crystal & space group & system & method & remark & result \\
\hline
TlRh$_{5}$S$_{8}$ & C2/m & - & r²SCAN & with spin-orbit coupling & energy above competing phases 33 meV/atom \\
Ba$_{2}$Pb$_{2}$Ti$_{3}$GeO$_{12}$ & R3m & - & r2SCANh & - & electronic permittivity 5.55; lowest optical vibration at Γ 27 cm⁻¹; highest vibration at Γ, with the longitudinal shift 804 cm⁻¹ \\
SbTe$_{4}$ & P2$_{1}$/m & - & G₀W₀@r2SCAN & - & lifetime of electrons at 2 eV by G0W0 7.9 fs; inelastic mean free path of electrons at 2 eV by G0W0 5.5 nm; inelastic mean free path of electrons at 5 eV by G0W0 3.8 nm; lifetime of holes at 2 eV by G0W0 6.6 fs; inelastic mean free path of holes at 2 eV by G0W0 5.3 nm \\
BaCu6O4 & P21/c & temperature: 300 & Boltzmann equation in r2SCAN+U & - & mean lattice thermal conductivity in r2SCAN+U at 300 K 0.65 W/(m K); lattice thermal conductivity in its worst direction at 300 K by the Boltzmann equation in r2SCAN+U 0.57 W/(m K); ratio of the best direction's lattice thermal conductivity to the worst's at 300 K by the Boltzmann equation in r2SCAN+U 1.24; mean width of the phonons, as a share of their frequency, at 300 K by the Boltzmann equation in r2SCAN+U 6.07 %; share of the lattice thermal conductivity that is tunnelling between modes at 300 K by the Boltzmann equation in r2SCAN+U 55.81 % \\
Ag$_{2}$MgTe$_{2}$ & Fdd2 & - & r2SCAN with spin-orbit coupling & - & split-off energy of the valence edge in r2SCAN 0.620 eV; spin splitting at the valence edge in r2SCAN 12 meV; linear coefficient of the valence edge's spin splitting in r2SCAN 0.29 eV Å; share of Rashba's pattern in the valence edge's spins in r2SCAN 83 %; share of the valence edge's spins on one axis in r2SCAN 87 % \\
Tl$_{2}$SnCl$_{6}$ & Fm-3m & - & HSE06 & - & computed least direct gap 3.78 eV \\
Zr$_{2}$Ru$_{4}$SnGe & R-3m & - & HSE06 & - & computed band gap 0.52 eV \\
CsSbTeSe3 & P-1 & temperature: 300 & r2SCAN+rVV10 & - & lattice thermal conductivity in its best direction at 300 K by the Boltzmann equation in r2SCAN 0.47 W/(m K); mean lattice thermal conductivity with one isotope of each element at 300 K by the Boltzmann equation in r2SCAN 0.41 W/(m K); share of the heat-carrying phonons' scattering that is by four-phonon collisions at 300 K by the Boltzmann equation in r2SCAN 13.4 %; free path beyond which half of the heat is carried at 300 K by the Boltzmann equation in r2SCAN 4.3 nm; lattice thermal conductivity along a at 300 K by the Boltzmann equation in r2SCAN 0.45 W/(m K); lattice thermal conductivity along b at 300 K by the Boltzmann equation in r2SCAN 0.36 W/(m K) \\
Zr$_{2}$Os$_{3}$Sb$_{2}$ & R3m & - & r²SCAN & - & computed band gap 0.82 eV \\
CuNbN2 & R-3m & (01-12) surface & r²SCAN & - & ionization potential 4.96 eV \\
ordered Zr$_{0.5}$Ti$_{0.5}$Te$_{2}$ & P-3m1 & - & r2SCAN+D4 & - & bulk modulus 26 GPa \\
Mg2ZnO3 & P-3m1 & temperature: 300, grain: 20 & Boltzmann equation in PET-MAD, on a structure that the potential relaxed and DFT didn't & - & share of the lattice thermal conductivity that is tunnelling between modes at 300 K by the Boltzmann equation in a learned potential 4.71 %; share of the heat-carrying phonons' scattering that is by four-phonon collisions at 300 K by the Boltzmann equation in a learned potential 7.2 %; free path beyond which half of the heat is carried at 300 K by the Boltzmann equation in a learned potential 10.6 nm; lattice thermal conductivity along a at 300 K by the Boltzmann equation in a learned potential 13.22 W/(m K); lattice thermal conductivity along b at 300 K by the Boltzmann equation in a learned potential 13.22 W/(m K); lattice thermal conductivity along c at 300 K by the Boltzmann equation in a learned potential 8.69 W/(m K) \\
AgGaGe2P4 & I-4 & - & HSE06 & - & computed band gap 1.19 eV \\
Co$_{3}$Ni & P6$_{3}$/mmc & - & G₀W₀@PBEsol & - & lifetime of electrons at 2 eV by G0W0 from PBEsol 3.0 fs; inelastic mean free path of electrons at 2 eV by G0W0 from PBEsol 2.8 nm; inelastic mean free path of electrons at 5 eV by G0W0 from PBEsol 1.3 nm; lifetime of holes at 2 eV by G0W0 from PBEsol 2.5 fs; inelastic mean free path of holes at 2 eV by G0W0 from PBEsol 0.5 nm; ratio of majority to minority electrons' paths at 2 eV by G0W0 from PBEsol 9.4 \\
NdRhSn & P-62m & - & r²SCAN & 4f moments left out & net magnetic moment 0.00 μB per atom \\
Pt$_{3}$B$_{2}$ & R-3c & - & r²SCAN & - & resistivity at 300 K 10.0 μΩ cm \\